First-principles data

Sn-alloyed SrHfO3 perovskite with 4 Sn on the Hf sublattice per 8 formula units, one quasi-random cell, stress-free | r²SCAN+rVV10 (remark: not checked against measurements) | energy relative to 0.5 perovskite SrHfO3 + 0.5 perovskite SrSnO3: -34.5 meV per formula unit